{"formula": "rutile-structured TiO₂ with Dy-for-Ti and F-for-O substitutions (1 and 1, respectively, per 16-f.u. supercell)", "case": "space group Cm, lowest-energy configuration sampled, fully relaxed at zero pressure, a ≤ b in the parent rutile frame", "xc": "PBEsol on r2SCAN+rVV10 geometries", "remark": "not checked against measurements; the rutile cell can't hold a distortion that may lower it", "a-axis Born effective charge averaged over the Ti atoms [e]": 5.91, "average Born effective charge of Ti along the b axis [e]": 5.88, "mean Z*cc(Ti) [e]": 7.23, "a-axis Born effective charge averaged over the Dy atoms [e]": 4.27, "average Born effective charge of Dy along the b axis [e]": 4.18, "mean Z*cc(Dy) [e]": 5.06}
{"formula": "CaTiO₃ (perovskite, 8 f.u.) with In-for-Ti substitution (×2) and O vacancy (×1)", "case": "most favorable arrangement found, cell and ions relaxed, space group P1, referred to pseudo-cubic axes a ≤ b ≤ c", "xc": "PBEsol on r2SCAN+rVV10 geometries", "remark": "not checked against measurements", "a-axis Born effective charge averaged over the Ti atoms [e]": 6.18, "average Born effective charge of Ti along the b axis [e]": 5.78, "mean Z*cc(Ti) [e]": 5.80, "a-axis Born effective charge averaged over the O atoms [e]": -2.78, "average Born effective charge of O along the b axis [e]": -2.66, "mean Z*cc(O) [e]": -2.71}